Calculated properties

Formula, Symmetry, System, Functional, Cell volume per atom [Å^3/atom]
MoPd2NiGe2, P-4m2, -1.6% biaxial strain in the (100) plane, MACE-MPA-0 (machine-learned potential), 14.9
In3Sb, Pmm2, -3.6% biaxial strain in the (100) plane, LDA, 24.8